Computed values

Q: What does DFT (PBEsol) give for Pt4Pd4Zn [I4/mmm]?
A: The mean density of states in a window of roughly ±0.2 eV centred on E_F is 1.164 states/eV per atom.